Calculated properties

RbZnAs (P4/nmm) by PET-MAD-S 1.6 (machine-learned potential) → volume 26.4 Å³/atom